Crystal & Symmetry & System & Method & Remark & Classical hole capture barrier at charge +3 from the configuration coordinate diagram [eV] & Hole capture barrier from Marcus theory (initial charge state +3) [eV] \\
\hline
monoclinic hafnium oxide & P2$_1$/c & interstitial Mo atom, net spin 2 μB at charge +4 and 1 μB at charge +3 & HISS & the spin is unsure; an unsure charge correction; the host also self-traps holes; such barriers missed their lab check, and real ones can be far lower & 0.68 & 0.64 \\